Relaxed structures from a DFT study of the reaction Mg-O-H* + SiMe3(NMe2) → Mg-O-SiMe3* + HNMe2 (next cycle's ligand exchange; following O-H* + MgCp2 → O-Mg(C5H5)* + CpH and then O-Mg(C5H5)* + H2O → O-Mg(OH)* + CpH; the grafted Mg is bonded to two O and one OH of the surface) on α-cristobalite SiO2(101) with 4.9 single silanols per nm²

They can include metastable forms, forms that only their symmetry keeps from distorting, and reference structures, such as a clean host or a free molecule. Many lattices were held, and may come from another functional. Learned potentials proposed many of the starting structures, and made any amorphous part.

A slab (5 C, 31 H, 1 Mg, 1 N, 65 O and 33 Si atoms), relaxed in r2SCAN+rVV10 with the first 40 atoms held:
136
Lattice="12.8567 0 0 -2.0524 12.6918 0 0 0 27.5" pbc="T T F"
H 7.08 2.814 6
H 3.353 5.987 6
H -0.375 9.16 6
H 8.755 12.333 6
H 1.73 0.184 6.474
H 10.859 3.357 6.474
H 7.132 6.53 6.474
H 3.405 9.703 6.474
O 5.86 1.102 7.332
O 2.133 4.275 7.332
O 11.262 7.448 7.332
O 7.535 10.621 7.332
Si 6.589 2.542 7.355
Si 2.862 5.715 7.355
Si -0.866 8.888 7.355
Si 8.264 12.061 7.355
Si 2.254 0.294 7.843
O 9.266 0.518 7.774
Si 11.383 3.467 7.843
O 5.539 3.691 7.774
Si 7.656 6.64 7.843
O 1.812 6.864 7.774
Si 3.929 9.813 7.843
O 10.942 10.037 7.774
O 0 2.816 7.898
O 9.129 5.989 7.898
O 5.402 9.162 7.898
O 1.675 12.335 7.898
Si 5.232 0.017 8.345
O 2.383 1.84 8.29
Si 1.505 3.19 8.345
O 11.512 5.013 8.29
Si 10.634 6.363 8.345
O 7.785 8.186 8.29
Si 6.907 9.536 8.345
O 4.058 11.358 8.29
O 7.806 2.577 8.414
O 4.078 5.75 8.414
O 0.351 8.923 8.414
O 9.48 12.096 8.414
Si 9.11 1.722 8.847
O 10.408 2.678 8.868
Si 5.381 4.896 8.856
O 6.681 5.853 8.864
Si 1.649 8.063 8.853
O 2.954 9.02 8.864
Si 10.778 11.233 8.854
O -0.777 12.193 8.864
O 1.481 3.827 9.827
O 10.645 7.039 9.802
O 6.948 10.187 9.819
O 5.244 0.627 9.857
O 8.93 1.138 10.346
O 1.46 7.456 10.337
O 10.561 10.626 10.332
O 5.223 4.342 10.368
O 9.196 5.378 11.222
Si 9.972 6.802 11.239
O 5.434 8.534 11.196
Si 6.253 9.926 11.238
O 1.616 11.727 11.243
Si 4.488 0.416 11.27
O 0.042 2.213 11.326
Si 0.824 3.634 11.291
O 5.231 11.151 11.547
O -0.185 4.854 11.615
O 8.927 7.997 11.559
O 3.585 1.688 11.651
Si 9.409 1.388 11.873
Si 5.679 4.579 11.908
Si 1.91 7.73 11.869
Si 11.046 10.847 11.866
O 3.385 7.118 12.15
O -0.366 10.194 12.115
O 10.848 0.749 12.184
O 9.509 2.95 12.231
O 7.154 3.99 12.202
O 2.04 9.3 12.171
O -1.685 12.423 12.175
O 5.779 6.153 12.279
Si 12.414 1.106 12.415
O 2.023 3.679 12.372
Si 8.715 4.348 12.384
O 11.131 6.854 12.353
Si 4.924 7.515 12.36
O 7.369 9.955 12.405
Si 1.165 10.653 12.421
O 5.641 0.331 12.478
Si 8.711 9.096 12.731
Si 5.032 12.277 12.663
O 8.288 0.628 12.793
Si 3.33 2.828 12.802
Si -0.421 5.977 12.774
O 0.87 6.963 12.843
O 9.962 10.108 12.827
O 4.628 3.803 12.85
O 9.024 5.02 13.837
O 5.173 8.268 13.8
O 1.453 11.259 13.845
O -0.21 1.649 13.922
H 9.964 5.021 14.1
H 6.089 8.211 14.117
O 8.359 8.343 14.136
O 4.715 11.553 14.135
H 0.71 1.756 14.206
O 2.993 2.185 14.231
O -0.806 5.315 14.18
H 4.934 10.609 14.207
H 2.713 5.52 14.331
H 8.738 7.464 14.268
Mg 2.816 12.336 14.481
H 3.738 1.859 14.87
H -0.198 5.285 15.024
H 0.766 7.999 15.233
C 3.142 5.606 15.333
H 3.97 6.321 15.271
O 4.795 1.114 15.606
H 3.562 4.633 15.604
H 1.547 3.43 15.895
H 2.224 8.584 16.021
H 5.454 1.643 16.051
H -0.171 3.164 16.219
C 1.341 7.952 16.162
N 0.459 5.161 16.433
C 0.716 3.718 16.543
Si 1.886 6.215 16.557
H 11.289 4.978 16.965
H 0.744 8.405 16.959
H -0.9 6.607 17.151
C -0.681 5.544 17.272
H 0.95 3.421 17.575
H -0.5 5.338 18.337
C 2.572 6.135 18.295
H 3.458 6.772 18.386
H 2.873 5.119 18.565
H 1.846 6.481 19.037

A slab (3 C, 24 H, 1 Mg, 65 O and 33 Si atoms), relaxed in r2SCAN+rVV10 with the first 40 atoms held:
126
Lattice="12.8567 0 0 -2.0524 12.6918 0 0 0 27.5" pbc="T T F"
H 7.08 2.814 6
H 3.353 5.987 6
H -0.375 9.16 6
H 8.755 12.333 6
H 1.73 0.184 6.474
H 10.859 3.357 6.474
H 7.132 6.53 6.474
H 3.405 9.703 6.474
O 5.86 1.102 7.332
O 2.133 4.275 7.332
O 11.262 7.448 7.332
O 7.535 10.621 7.332
Si 6.589 2.542 7.355
Si 2.862 5.715 7.355
Si -0.866 8.888 7.355
Si 8.264 12.061 7.355
Si 2.254 0.295 7.843
O 9.267 0.518 7.773
Si 11.383 3.467 7.843
O 5.539 3.691 7.773
Si 7.656 6.64 7.843
O 1.812 6.864 7.773
Si 3.929 9.813 7.843
O 10.941 10.037 7.773
O 0 2.816 7.898
O 9.129 5.989 7.898
O 5.402 9.162 7.898
O 1.675 12.335 7.898
Si 5.232 0.017 8.345
O 2.383 1.84 8.29
Si 1.505 3.19 8.345
O 11.512 5.013 8.29
Si 10.634 6.363 8.345
O 7.785 8.186 8.29
Si 6.907 9.536 8.345
O 4.058 11.358 8.29
O 7.806 2.577 8.414
O 4.078 5.75 8.414
O 0.351 8.923 8.414
O 9.481 12.096 8.414
Si 9.11 1.722 8.848
O 10.408 2.679 8.866
Si 5.379 4.896 8.855
O 6.681 5.849 8.864
Si 1.649 8.063 8.853
O 2.953 9.02 8.864
Si 10.778 11.235 8.856
O -0.776 12.192 8.863
O 1.51 3.835 9.818
O 10.651 7.012 9.82
O 6.938 10.183 9.82
O 5.243 0.626 9.857
O 1.454 7.452 10.334
O 10.556 10.652 10.344
O 8.936 1.149 10.352
O 5.196 4.342 10.363
O 0.051 2.171 11.242
O 9.169 5.359 11.221
O 5.436 8.513 11.191
Si 6.246 9.91 11.24
O 1.634 11.703 11.236
Si 4.492 0.4 11.271
Si 0.827 3.595 11.255
Si 9.963 6.774 11.253
O 3.575 1.667 11.648
O -0.202 4.801 11.572
O 8.94 7.982 11.577
O 5.215 11.125 11.556
Si 9.402 1.387 11.886
Si 5.647 4.568 11.904
Si 1.902 7.708 11.872
Si 11.041 10.851 11.881
O 3.379 7.101 12.14
O -0.369 10.199 12.108
O 10.855 0.777 12.198
O 7.116 3.956 12.173
O 2.018 9.274 12.191
O -1.692 12.423 12.235
O 9.484 2.948 12.267
O 5.768 6.136 12.288
Si 12.424 1.124 12.395
O 1.989 3.641 12.371
Si 8.667 4.337 12.382
O 11.113 6.787 12.391
Si 4.916 7.504 12.362
O 7.371 9.945 12.397
Si 1.165 10.644 12.422
O 5.646 0.33 12.475
Si -0.418 5.919 12.729
Si 8.708 9.087 12.742
Si 5.025 12.257 12.67
O 8.297 0.591 12.786
Si 3.307 2.803 12.798
O 4.59 3.796 12.847
O 0.853 6.913 12.818
O 9.959 10.1 12.832
O -0.154 1.795 13.85
O 8.924 5.042 13.83
O 5.152 8.269 13.792
O 1.449 11.269 13.837
O -0.776 5.19 14.142
O 8.347 8.346 14.147
O 4.699 11.54 14.142
H 0.76 1.749 14.176
O 2.951 2.153 14.22
H 9.833 4.983 14.164
H 6.048 8.18 14.153
H 4.911 10.595 14.219
H -0.347 4.348 14.337
H 8.716 7.467 14.296
Mg 2.805 12.334 14.505
H 7.455 2.61 14.704
H 3.691 1.835 14.845
H 4.991 4.273 15.492
O 4.871 1.155 15.57
H 8.017 1.278 15.724
C 7.513 2.25 15.737
H 8.152 2.947 16.289
Si 5.8 2.147 16.482
C 5.035 3.85 16.501
H 4.014 3.826 16.894
H 5.615 4.536 17.126
H 6.347 0.48 18.244
C 5.911 1.484 18.225
H 4.921 1.423 18.687
H 6.534 2.122 18.859

A slab (3 C, 24 H, 1 Mg, 65 O and 33 Si atoms), relaxed in r2SCAN+rVV10 with the first 40 atoms held:
126
Lattice="12.8567 0 0 -2.0524 12.6918 0 0 0 27.5" pbc="T T F"
H 7.08 2.814 6
H 3.353 5.987 6
H -0.375 9.16 6
H 8.755 12.333 6
H 1.73 0.184 6.474
H 10.859 3.357 6.474
H 7.132 6.53 6.474
H 3.405 9.703 6.474
O 5.86 1.102 7.332
O 2.133 4.275 7.332
O 11.262 7.448 7.332
O 7.535 10.621 7.332
Si 6.589 2.542 7.355
Si 2.862 5.715 7.355
Si -0.866 8.888 7.355
Si 8.264 12.061 7.355
Si 2.254 0.295 7.843
O 9.267 0.518 7.773
Si 11.383 3.467 7.843
O 5.539 3.691 7.773
Si 7.656 6.64 7.843
O 1.812 6.864 7.773
Si 3.929 9.813 7.843
O 10.941 10.037 7.773
O 0 2.816 7.898
O 9.129 5.989 7.898
O 5.402 9.162 7.898
O 1.675 12.335 7.898
Si 5.232 0.017 8.345
O 2.383 1.84 8.29
Si 1.505 3.19 8.345
O 11.512 5.013 8.29
Si 10.634 6.363 8.345
O 7.785 8.186 8.29
Si 6.907 9.536 8.345
O 4.058 11.358 8.29
O 7.806 2.577 8.414
O 4.078 5.75 8.414
O 0.351 8.923 8.414
O 9.481 12.096 8.414
Si 9.11 1.723 8.848
O 10.408 2.679 8.866
Si 5.378 4.895 8.854
O 6.681 5.849 8.864
Si 1.649 8.063 8.854
O 2.954 9.02 8.864
Si 10.779 11.235 8.856
O -0.776 12.193 8.864
O 1.509 3.833 9.819
O 10.652 7.013 9.819
O 6.936 10.181 9.822
O 5.244 0.626 9.856
O 1.453 7.455 10.335
O 10.559 10.651 10.345
O 8.935 1.151 10.351
O 5.194 4.339 10.361
O 0.048 2.17 11.245
O 9.169 5.356 11.215
O 5.434 8.513 11.199
Si 6.245 9.909 11.243
O 1.635 11.701 11.236
Si 4.492 0.4 11.269
Si 0.826 3.593 11.257
Si 9.963 6.772 11.251
O 3.573 1.666 11.644
O -0.202 4.8 11.576
O 8.938 7.979 11.574
O 5.217 11.126 11.56
Si 9.4 1.388 11.885
Si 5.647 4.565 11.901
Si 1.901 7.709 11.874
Si 11.043 10.85 11.883
O 3.376 7.098 12.142
O -0.366 10.202 12.116
O 10.852 0.774 12.198
O 7.117 3.954 12.169
O 2.019 9.274 12.199
O -1.695 12.421 12.238
O 9.485 2.949 12.269
O 5.767 6.132 12.286
Si 12.421 1.122 12.396
O 1.988 3.636 12.374
Si 8.667 4.337 12.378
O 11.11 6.785 12.39
Si 4.914 7.499 12.366
O 7.371 9.942 12.399
Si 1.169 10.646 12.427
O 5.645 0.333 12.473
Si -0.42 5.92 12.731
Si 8.708 9.083 12.741
Si 5.024 12.26 12.671
O 8.295 0.596 12.786
Si 3.308 2.8 12.796
O 4.591 3.793 12.845
O 0.852 6.913 12.82
O 9.96 10.095 12.832
O 8.923 5.049 13.823
O 5.15 8.25 13.803
O 1.457 11.277 13.839
O -0.161 1.791 13.853
O -0.78 5.194 14.146
O 8.351 8.337 14.145
O 4.697 11.549 14.144
H 0.751 1.741 14.182
O 2.96 2.145 14.218
H 9.828 4.983 14.164
H 6.05 8.167 14.156
H 4.909 10.605 14.23
H -0.343 4.358 14.347
H 8.714 7.454 14.285
Mg 2.806 12.355 14.507
H 7.492 2.606 14.69
H 3.706 1.849 14.847
H 5.039 4.304 15.423
O 4.9 1.178 15.57
C 7.542 2.276 15.733
H 8.046 1.303 15.751
H 8.176 2.988 16.271
C 5.061 3.897 16.439
Si 5.823 2.191 16.466
H 4.031 3.878 16.809
H 5.624 4.597 17.064
C 5.928 1.57 18.225
H 6.389 0.578 18.27
H 4.934 1.494 18.677
H 6.528 2.239 18.85

A slab (3 C, 24 H, 1 Mg, 65 O and 33 Si atoms), relaxed in r2SCAN+rVV10 with the first 40 atoms held:
126
Lattice="12.8567 0 0 -2.0524 12.6918 0 0 0 27.5" pbc="T T F"
H 7.08 2.814 6
H 3.353 5.987 6
H -0.375 9.16 6
H 8.755 12.333 6
H 1.73 0.184 6.474
H 10.859 3.357 6.474
H 7.132 6.53 6.474
H 3.405 9.703 6.474
O 5.86 1.102 7.332
O 2.133 4.275 7.332
O 11.262 7.448 7.332
O 7.535 10.621 7.332
Si 6.589 2.542 7.355
Si 2.862 5.715 7.355
Si -0.866 8.888 7.355
Si 8.264 12.061 7.355
Si 2.254 0.295 7.843
O 9.267 0.518 7.773
Si 11.383 3.467 7.843
O 5.539 3.691 7.773
Si 7.656 6.64 7.843
O 1.812 6.864 7.773
Si 3.929 9.813 7.843
O 10.941 10.037 7.773
O 0 2.816 7.898
O 9.129 5.989 7.898
O 5.402 9.162 7.898
O 1.675 12.335 7.898
Si 5.232 0.017 8.345
O 2.383 1.84 8.29
Si 1.505 3.19 8.345
O 11.512 5.013 8.29
Si 10.634 6.363 8.345
O 7.785 8.186 8.29
Si 6.907 9.536 8.345
O 4.058 11.358 8.29
O 7.806 2.577 8.414
O 4.078 5.75 8.414
O 0.351 8.923 8.414
O 9.481 12.096 8.414
Si 9.11 1.723 8.848
O 10.408 2.68 8.866
Si 5.379 4.895 8.856
O 6.682 5.849 8.864
Si 1.649 8.063 8.853
O 2.953 9.02 8.864
Si 10.778 11.235 8.856
O -0.776 12.192 8.864
O 1.509 3.834 9.819
O 10.649 7.01 9.821
O 6.939 10.183 9.82
O 5.244 0.625 9.857
O 8.936 1.148 10.35
O 1.456 7.453 10.334
O 10.554 10.65 10.343
O 5.197 4.342 10.364
O 0.048 2.17 11.244
O 9.172 5.353 11.222
O 5.441 8.506 11.191
Si 6.246 9.906 11.239
O 1.634 11.7 11.235
Si 4.493 0.398 11.271
Si 0.827 3.594 11.257
Si 9.964 6.769 11.255
O -0.201 4.799 11.579
O 8.938 7.975 11.58
O 5.212 11.118 11.557
O 3.576 1.663 11.652
Si 9.402 1.381 11.883
Si 5.649 4.565 11.906
Si 1.904 7.708 11.872
Si 11.041 10.848 11.879
O 3.38 7.1 12.143
O -0.369 10.194 12.104
O 10.855 0.77 12.193
O 7.118 3.952 12.174
O 2.021 9.274 12.194
O -1.691 12.419 12.234
O 9.484 2.941 12.269
O 5.769 6.132 12.293
Si 12.424 1.12 12.394
O 1.989 3.637 12.373
Si 8.67 4.332 12.384
O 11.113 6.786 12.392
Si 4.918 7.501 12.363
O 7.371 9.943 12.396
Si 1.164 10.642 12.421
O 5.646 0.325 12.475
Si -0.417 5.921 12.733
Si 8.708 9.084 12.742
Si 5.025 12.251 12.67
O 8.3 0.583 12.783
Si 3.308 2.801 12.8
O 4.592 3.793 12.848
O 0.855 6.914 12.819
O 9.961 10.095 12.831
O 8.928 5.036 13.831
O 5.155 8.267 13.793
O 1.443 11.268 13.836
O -0.157 1.787 13.851
O -0.773 5.198 14.15
O 8.345 8.348 14.149
O 4.699 11.537 14.143
H 0.757 1.739 14.177
O 2.952 2.153 14.223
H 9.838 4.979 14.163
H 6.053 8.179 14.151
H 4.912 10.592 14.223
H 8.72 7.472 14.304
H -0.336 4.363 14.352
Mg 2.804 12.331 14.5
H 7.42 2.596 14.655
H 3.693 1.833 14.847
H 4.995 4.276 15.536
O 4.87 1.147 15.57
H 8.026 1.288 15.679
C 7.508 2.253 15.691
H 8.152 2.967 16.215
Si 5.814 2.132 16.475
C 5.036 3.829 16.534
H 4.012 3.785 16.918
H 5.604 4.506 17.18
H 6.416 0.437 18.189
C 5.97 1.437 18.202
H 4.991 1.358 18.684
H 6.602 2.068 18.835

A slab (3 C, 24 H, 1 Mg, 65 O and 33 Si atoms), relaxed in r2SCAN+rVV10 with the first 40 atoms held:
126
Lattice="12.8567 0 0 -2.0524 12.6918 0 0 0 27.5" pbc="T T F"
H 7.08 2.814 6
H 3.353 5.987 6
H -0.375 9.16 6
H 8.755 12.333 6
H 1.73 0.184 6.474
H 10.859 3.357 6.474
H 7.132 6.53 6.474
H 3.405 9.703 6.474
O 5.86 1.102 7.332
O 2.133 4.275 7.332
O 11.262 7.448 7.332
O 7.535 10.621 7.332
Si 6.589 2.542 7.355
Si 2.862 5.715 7.355
Si -0.866 8.888 7.355
Si 8.264 12.061 7.355
Si 2.254 0.294 7.843
O 9.266 0.518 7.774
Si 11.383 3.467 7.843
O 5.539 3.691 7.774
Si 7.656 6.64 7.843
O 1.812 6.864 7.774
Si 3.929 9.813 7.843
O 10.942 10.037 7.774
O 0 2.816 7.898
O 9.129 5.989 7.898
O 5.402 9.162 7.898
O 1.675 12.335 7.898
Si 5.232 0.017 8.345
O 2.383 1.84 8.29
Si 1.505 3.19 8.345
O 11.512 5.013 8.29
Si 10.634 6.363 8.345
O 7.785 8.186 8.29
Si 6.907 9.536 8.345
O 4.058 11.358 8.29
O 7.806 2.577 8.414
O 4.078 5.75 8.414
O 0.351 8.923 8.414
O 9.48 12.096 8.414
Si 9.111 1.722 8.848
O 10.408 2.679 8.867
Si 5.379 4.896 8.855
O 6.681 5.85 8.865
Si 1.649 8.063 8.854
O 2.954 9.02 8.865
Si 10.778 11.235 8.856
O -0.776 12.193 8.864
O 1.508 3.835 9.819
O 10.648 7.011 9.822
O 6.939 10.184 9.82
O 5.244 0.628 9.855
O 8.939 1.143 10.349
O 1.455 7.458 10.336
O 10.559 10.648 10.342
O 5.197 4.34 10.361
O 0.038 2.183 11.248
O 9.163 5.366 11.23
O 5.438 8.515 11.195
Si 6.246 9.913 11.24
O 1.632 11.707 11.235
Si 4.491 0.404 11.269
Si 0.824 3.602 11.257
Si 9.961 6.778 11.257
O 3.575 1.67 11.646
O -0.198 4.814 11.576
O 8.943 7.99 11.581
O 5.214 11.128 11.556
Si 9.403 1.385 11.882
Si 5.648 4.567 11.903
Si 1.904 7.716 11.873
Si 11.045 10.856 11.878
O 3.379 7.105 12.142
O -0.367 10.202 12.113
O 10.854 0.773 12.203
O 7.115 3.953 12.178
O 2.022 9.282 12.195
O -1.687 12.429 12.22
O 9.484 2.947 12.256
O 5.769 6.135 12.284
Si 12.423 1.125 12.395
O 1.986 3.642 12.373
Si 8.666 4.334 12.385
O 11.11 6.792 12.395
Si 4.917 7.503 12.364
O 7.37 9.951 12.398
Si 1.167 10.651 12.425
O 5.645 0.334 12.472
Si -0.417 5.931 12.734
Si 8.709 9.098 12.744
Si 5.025 12.26 12.669
O 8.297 0.594 12.784
Si 3.306 2.806 12.796
O 4.587 3.801 12.844
O 0.853 6.926 12.822
O 9.96 10.112 12.832
O 8.925 5.021 13.839
O 5.155 8.26 13.798
O 1.451 11.281 13.837
O -0.152 1.779 13.856
O 4.697 11.549 14.142
H 0.764 1.737 14.176
O 2.958 2.156 14.221
H 9.835 4.965 14.169
O -0.773 5.207 14.15
H 6.051 8.171 14.157
O 8.349 8.367 14.154
H 4.911 10.606 14.229
H 8.752 7.508 14.331
H -0.309 4.392 14.371
Mg 2.807 12.357 14.497
H 7.574 2.571 14.746
H 3.709 1.853 14.843
H 5.187 4.314 15.408
O 4.899 1.187 15.55
H 8.026 1.188 15.752
C 7.578 2.187 15.772
H 8.239 2.833 16.358
C 5.151 3.903 16.422
Si 5.839 2.167 16.463
H 4.108 3.933 16.752
H 5.725 4.569 17.074
C 5.867 1.54 18.222
H 6.286 0.53 18.28
H 4.856 1.502 18.639
H 6.471 2.182 18.87

A slab (3 C, 24 H, 1 Mg, 65 O and 33 Si atoms), relaxed in r2SCAN+rVV10 with the first 40 atoms held:
126
Lattice="12.8567 0 0 -2.0524 12.6918 0 0 0 27.5" pbc="T T F"
H 7.08 2.814 6
H 3.353 5.987 6
H -0.375 9.16 6
H 8.755 12.333 6
H 1.73 0.184 6.474
H 10.859 3.357 6.474
H 7.132 6.53 6.474
H 3.405 9.703 6.474
O 5.86 1.102 7.332
O 2.133 4.275 7.332
O 11.262 7.448 7.332
O 7.535 10.621 7.332
Si 6.589 2.542 7.355
Si 2.862 5.715 7.355
Si -0.866 8.888 7.355
Si 8.264 12.061 7.355
Si 2.254 0.295 7.843
O 9.267 0.518 7.773
Si 11.383 3.467 7.843
O 5.539 3.691 7.773
Si 7.656 6.64 7.843
O 1.812 6.864 7.773
Si 3.929 9.813 7.843
O 10.941 10.037 7.773
O 0 2.816 7.898
O 9.129 5.989 7.898
O 5.402 9.162 7.898
O 1.675 12.335 7.898
Si 5.232 0.017 8.345
O 2.383 1.84 8.29
Si 1.505 3.19 8.345
O 11.512 5.013 8.29
Si 10.634 6.363 8.345
O 7.785 8.186 8.29
Si 6.907 9.536 8.345
O 4.058 11.358 8.29
O 7.806 2.577 8.414
O 4.078 5.75 8.414
O 0.351 8.923 8.414
O 9.481 12.096 8.414
Si 9.11 1.722 8.848
O 10.408 2.68 8.866
Si 5.38 4.896 8.853
O 6.682 5.851 8.863
Si 1.649 8.065 8.856
O 2.955 9.019 8.864
Si 10.775 11.235 8.853
O -0.776 12.189 8.865
O 1.516 3.803 9.837
O 10.649 7.009 9.822
O 6.921 10.193 9.816
O 5.291 0.598 9.862
O 10.519 10.655 10.337
O 8.931 1.153 10.35
O 5.198 4.345 10.358
O 1.449 7.487 10.351
O -0.013 2.172 11.245
O 9.128 5.377 11.22
Si 9.946 6.777 11.248
O 5.39 8.556 11.198
Si 6.21 9.95 11.233
O 1.609 11.711 11.222
Si 4.5 0.393 11.251
Si 0.825 3.565 11.274
O 5.192 11.178 11.541
O 3.613 1.698 11.552
O -0.175 4.802 11.582
O 8.931 7.994 11.565
Si 9.347 1.408 11.893
Si 5.609 4.592 11.906
Si 1.875 7.745 11.896
Si 11.001 10.854 11.872
O -0.407 10.201 12.073
O 10.791 0.783 12.241
O 7.077 3.984 12.212
O 3.347 7.138 12.18
O -1.746 12.425 12.236
O 9.453 2.974 12.258
O 5.738 6.167 12.265
O 1.981 9.306 12.252
Si 12.365 1.124 12.397
O 1.951 3.544 12.429
Si 8.631 4.358 12.385
O 11.091 6.768 12.391
Si 4.89 7.535 12.366
O 7.344 9.957 12.384
Si 1.112 10.676 12.422
O 5.574 0.292 12.538
Si -0.427 5.92 12.728
Si 8.675 9.095 12.726
Si 4.99 12.254 12.72
O 8.2 0.675 12.786
Si 3.325 2.743 12.8
O 4.529 3.844 12.829
O 0.822 6.939 12.832
O 9.93 10.103 12.837
O 8.912 5.056 13.836
O 5.143 8.284 13.804
O 1.307 11.351 13.83
O -0.191 1.788 13.858
H 0.742 1.766 14.126
O 3.192 1.929 14.149
H 9.839 5.033 14.124
O -0.778 5.181 14.143
H 6.062 8.253 14.113
O 8.312 8.336 14.125
H 4.86 10.507 14.127
H 8.641 7.434 14.231
O 4.953 11.474 14.167
Mg 4.104 0.289 14.334
H -0.394 4.307 14.284
H 4.124 12.281 15.432
O 5.452 0.163 15.776
H 0.87 11.614 16.838
H 2.679 0.68 16.9
Si 5.029 0.096 17.416
C 1.137 12.528 17.38
H 4.976 2.542 17.632
H 3.69 10.426 17.669
H 6.546 1.91 18.139
H 4.99 11.541 18.119
C 5.469 1.729 18.172
C 3.91 11.373 18.17
H 0.728 12.446 18.391
H 5.15 1.781 19.217
H 3.648 11.256 19.226
